## NbRh3Cd2 in P4/mmm
LDA results
remark: doubtful: it includes the strain energy of another functional's geometry
E_form: -0.26 eV/atom

## MgCu2ZrTe4 in I-42m
optB88-vdW results
remark: doubtful: it includes the strain energy of another functional's geometry
E_form: -0.45 eV/atom

## BaRuRhP2 in I-4m2
rVV10 results
E_form: -0.96 eV/atom

## Mg2HgGe in Fm-3m
r²SCAN results
E_form: -0.15 eV/atom

## MoAg2Cu in I4/mmm
r2SCAN-L results
E_form: 0.68 eV/atom

## Ba2NaAuO4 in P4/mmm
SCAN+rVV10 results
remark: doubtful: it includes the strain energy of another functional's geometry
E_form: -2.09 eV/atom

## Nb3ReS8 in R3m
LDA results
E_form: -1.18 eV/atom

## CuInBi in P63mc
GGA-PBEsol results
E_form: 0.11 eV/atom

## Cd3Hg3S2Se4 in P3m1
HSE results
E_form: -0.53 eV/atom

## ordered Mg0.75Cd0.25O in C2/m
GGA-PBEsol results
E_form: -2.30 eV/atom

## KRb2InF4 in Pm
GGA-PBEsol results
E_form: -2.41 eV/atom

## TiV3C2 in P3m1
GGA-PBEsol results
E_form: -0.55 eV/atom